Computed values

| Crystal | Symmetry | Case | Theory | Remark | Result |
|---|---|---|---|---|---|
| a-InGaZnO4 at a low density of 5.53 g/cm³ | - | O atom (neighbours In at 2.07 Å (which has 6 O), In at 2.10 Å (5 O), In at 2.12 Å (5 O); 2.43 Å from the defect) at an O vacancy (charge +2; the missing O was bonded to 2 In, 1 Ga and 1 Zn; nearest metals Zn at 2.2 Å, In at 2.5 Å, In at 2.6 Å, Ga at 3.0 Å and Ga at 3.3 Å), 1 eV broadening, energies calibrated against the measured ZnO peak | LAK with a full core hole on r2SCAN geometries | not checked against measurements; a learned potential made the glass; includes a lasting rearrangement of the glass | absolute height of the 1st of 2 peaks in the oxygen K-edge absorption spectrum 0.73 Mb; σ_peak (O K-edge, 2nd of 2 peaks) 0.84 Mb |
| 4H-SiC | - | defect pair of an As-on-Si substitution and an O-on-C substitution, 4H polytype, charge +2, spin 1/2, on the hexagonal site of C and the quasi-cubic site of Si, about Cs symmetry, nucleus: C with 4 Si at 1.86 to 1.90 Å, 4.62 Å from the atom with the most spin, mean of 2 alike | r2SCAN on HSE06 geometries | in a test radical the isotropic part was over 25% off the all-electron value | isotropic ¹³C hyperfine coupling constant 14.1 MHz; ¹³C anisotropic hyperfine parameter b (A∥ = a + 2b) 1.97 MHz |
| nitrided SiO2/Si(001) | - | Si atom (bonded to 1 O at 1.63 Å, 1 F at 1.64 Å and 2 Si at 2.33 to 2.34 Å; bonded to the added F; 1.3 Å into the Si from the interface) at a regular Si-Si bond with added 2 F (charge 0; 1.3 Å into the Si from the interface) in a stack | r2SCAN ΔSCF on HSE06 geometries | atoms' shifts narrowly missed their lab check; one small model of the interface; the frozen core made Si's shifts 12% too large in test molecules | silicon 2p core-electron binding energy relative to its average inside the Si with the defect absent 2.16 eV |
| SiHOH(ads) → SiOH(ads) + H(ads) on the Mo(111) surface | - | - | harmonic transition-state theory on RPBE//rev-vdW-DF2 | - | log₁₀ of the forward rate constant k_f (s⁻¹) at 200 °C 11.9; log₁₀ of the forward rate constant k_f (s⁻¹) at 300 °C 12.1; log₁₀ of the forward rate constant k_f (s⁻¹) at 400 °C 12.3; log10(k_rev/s⁻¹) at 300 °C, per site at unit coverages 9.2 |
| H at an O vacancy site in amorphous Ga Zn oxide with Ga and Zn in the atomic ratio 1:1 | - | local environment 1 Ga + 3 Zn, mean of 4 sites, E_F at the CB minimum, energy references ½O2 and ½H2 | HSE06 | a learned potential made the glass; not checked against measurements; some of its traps are shallow in r2SCAN, and may ionise in a larger cell | formation energy in charge state -1 4.60 eV |
| In4AsP3 | P-43m | interstitial Na, an ordered alloy, with the pure elements as reservoirs | HSE06 | a lower state may be missing; not checked against measurements | formation energy ΔE_f with the Fermi level at the center of the bandgap 0.00 eV; preferred defect charge q with the electron chemical potential at mid-gap 1 e; E_form at the VBM (q = +1) -0.58 eV |
| amorphous In-Ga oxide (In:Ga = 1:1) | - | O atom (neighbours Ga at 1.84 Å (which has 4 O), Ga at 1.85 Å (4 O), In at 2.39 Å (4 O); 3.16 Å from the defect) at an O vacancy holding one H (charge -1; as H on metal; the missing O was bonded to 3 In; nearest metals In at 1.6 Å, In at 2.1 Å, Ga at 3.1 Å, In at 3.5 Å and In at 3.6 Å) | r2SCAN ΔSCF | not checked against measurements; a learned potential made the glass; it may ionize in a larger cell; metals trap two of the electrons, and in HSE06 such forms are almost never as stable as charge +1; without the cell's charged background, about 0.2 eV higher per unit of positive charge | O 1s XPS binding energy shift vs. the mean over O atoms in the defect-free film -0.14 eV |
| initial complex of WF6 with Al(C2H5)3 on the gas-phase ligand-exchange pathway to W(C2H5)F5 + Al(C2H5)2F | - | singlet spin state | ωB97X-D3(BJ) | - | r_W–F (bond cleaved in the reaction) 1.87 Å; MBO of the W–F bond that breaks in the reaction 0.91; r_Al–C (bond cleaved in the reaction) 1.97 Å; MBO of the Al–C bond that breaks in the reaction 1.03; separation of the tungsten and carbon atoms between which the reaction forms a bond 4.28 Å; Mayer bond order (MBO) of the W–C bond created during the reaction 0.00 |
| gas-phase ion-pair formation e⁻ + SnMe3(NHtBu) → SnMe2(NHtBu)⁺ + CH3⁻ + e⁻ | - | - | B2GP-PLYP-D3(BJ)//ωB97X-D3(BJ) | not checked against measurements | thermodynamic energy threshold E_thr at 0 K 8.72 eV |
| bare TiN(100) | - | reaction Ru(EtCp)2 → C14H17Ru* + H* (by C-H scission, on the surface's metal atoms; Ru(EtCp)2 = bis(ethylcyclopentadienyl)ruthenium) at a full inhibitor layer of 1,3-dimethylimidazol-2-ylidene (bound by IMe → C5H7N2* + ½ H2; 3.4 per nm²), 1.78 nm² cell, gas at 10 Pa | transition-state theory on optB88-vdW//r2SCAN+rVV10 | not checked against measurements; with estimated vibrations | decadic logarithm of the reaction probability per incident molecule at 250 °C -15.1 |
| cubic Rh | Fm-3m | freestanding (111) thin film (t = 1.1 nm), 5 layers of atoms, upper face decorated with ordered chlorine adatoms at an areal density of 8 nm⁻² | r²SCAN | - | relaxed d_1,2 (top layer = 1) 2.166 Å; relaxed d_2,3 (top layer = 1) 2.211 Å; relaxed d_3,4 (top layer = 1) 2.180 Å |
| monoclinic HfO2 | P21/c | defect pair of a Si-on-Hf substitution and a vacant Hf site, charge -3, spin 1/2, about C1 symmetry, nucleus: Hf with 7 O at 2.04 to 2.27 Å, 4.28 Å from the atom with the most spin | r2SCAN on HSE06 geometries | - | Voronoi spin population of the atom 0.001 electrons |